- monoclinic Gd2AsP5 (No. 12): PBE+U energy of formation -0.63 eV per atom
- trigonal TaNbVN3 (tantalum niobium vanadium nitride) (No. 156): PBEsol volume 9.8 Å³ per atom
- Cr3Si4As2 (C222): PBEsol calculated band gap 0.00 eV
- hexagonal HfZr intermetallic (No. 187), (0001) plane strained biaxially by +2%, remaining dimensions unchanged: PBEsol (remark: without LO-TO splitting) top optical phonon 125 cm⁻¹
- MgCuZn (Imma), +1.6% biaxial strain in the (001) plane: PBEsol lattice constant a 5.074 Å, lattice constant b 5.120 Å, lattice constant c 6.942 Å, density 5.644 g/cm³, mean distance to the nearest neighbour 2.626 Å, shortest distance from Mg to its first shell of neighbours 2.875 Å
- stishovite (SiO2) (P42/mnm): PBEsol bulk modulus 289 GPa [experimental value: bulk modulus 313 GPa (stishovite, isothermal, fitted with K' = 1.7)]
- Ir6GeSi2 (P-62m): MACE-MPA-0 (machine-learned potential) lowest optical phonon at the zone centre (negative if imaginary) -39.75 cm⁻¹
- monoclinic RbOH (No. 11), (010) biaxial strain, ε = +0.75%: HSE06 calculated smallest direct gap 5.005 eV